monoclinic ZrO2 (space group P21/c), Fe on Zr's site, charge -1, spin 5/2, about C1 symmetry, nucleus: Zr with 7 O at 2.03 to 2.31 Å, 3.83 Å from the atom with the most spin
functional: HSE06 hybrid DFT
remark: hardly checked against measurements for such a metal; the isotropic part is numerically unsure by about 3 MHz; the isotropic part lacks core polarization
isotropic ⁹¹Zr hyperfine coupling a: -3.48 MHz